DFT results

When a Ge-on-In substitution (GeIn) in rhombohedral GaInSc₂O₆ in R3, no. 146 (1-in-4 replacement) is calculated with PBEsol, the ΔE_sub is 1.61 eV. When a C-on-N substitution (CN) in rhombohedral Li₅NCl₂ in R-3m, no. 166 (1-in-4 replacement) is calculated with r2SCAN (remark: doubtful), the ΔE_sub is 3.92 eV. When Sc substituting for In in InAlN2 in P3m1 (1 in 9) is calculated with PBEsol (remark: doubtful: it includes the strain energy of another functional's geometry), the ΔE_sub is -3.74 eV. When B substituting for C in Ti2C in C2/m (1 in 12) is calculated with revPBE (remark: doubtful: it includes the strain energy of another functional's geometry), the ΔE_sub is 1.14 eV. When an I-on-Te substitution (I_Te) in hexagonal VWSe₂Te₂ in P-6m2, no. 187 (1-in-8 replacement) is calculated with PBE (remark: doubtful: it includes the strain energy of another functional's geometry), the ΔE_sub is -0.03 eV. When a Pb-on-Y substitution (PbY) (site 1 of 3) in trigonal ScYN₂ in P3m1, no. 156 (1-in-9 replacement) is calculated with LDA, the ΔE_sub is 6.14 eV. We ran LAK on an In-on-Sn substitution (InSn) in chalcopyrite SnMgAs₂ in I-42d, no. 122 (1-in-8 replacement) (remark: doubtful: it includes the strain energy of another functional's geometry) and found that its ΔE_sub is 0.40 eV. We ran PBE+D3(BJ) on an Au-on-Pb substitution (AuPb) in tetragonal PbCa₃F₈ in P4/mmm, no. 123 (1-in-4 replacement) (remark: doubtful: it includes the strain energy of another functional's geometry) and found that its ΔE_sub is 5.77 eV.